evGW@r²SCAN gives Mg6S5Se [C2/m] a theoretical widest gap in the density of states around EF of 4.333 eV and a theoretical HOMO-LUMO gap of 4.333 eV. sX-LDA gives a neutral Sn vacancy in PbSnS2 [P-1] (32-atom cell) (remark: doubtful: the cells may differ in a second way, such as a distortion that only some of them made, so their differences needn't come from the stated change) a theoretical widest gap in the density of states around EF of 0.424 eV and a theoretical HOMO-LUMO gap of 0.424 eV. In experiments on undoped PbSnS2 (Pnma), the optical gap is 1.05 eV. PBE0 gives Ga5In3Se4S4 [P1] a theoretical widest gap in the density of states around EF of 2.016 eV and a theoretical HOMO-LUMO gap of 2.016 eV. LDA predicts that Al3In2N5 [R3m] has a theoretical widest gap in the density of states around EF of 0.979 eV and a theoretical HOMO-LUMO gap of 0.979 eV. HISS predicts that TiIn3Y3S8 [R-3m] has a theoretical widest gap in the density of states around EF of 0.704 eV and a theoretical HOMO-LUMO gap of 0.704 eV. BEEF-vdW predicts that Ir incorporated on the Nb sublattice in monoclinic NbAlO4 (dopant: Ir, 16.7%) (remark: doubtful) has a theoretical widest gap in the density of states around EF of 1.146 eV. HSE06 gives Cu incorporated on the Hg sublattice in ZnHgMgTe3 [Cm] (1 out of 6) a theoretical widest gap in the density of states around EF of 1.518 eV and a theoretical HOMO-LUMO gap of 0.000 eV. HSE06 predicts that Cd incorporated on the Ga sublattice (site 1 of 2) in AlGa2As3 [P31m] (1 out of 12) has a theoretical widest gap in the density of states around EF of 1.351 eV and a theoretical HOMO-LUMO gap of 0.000 eV.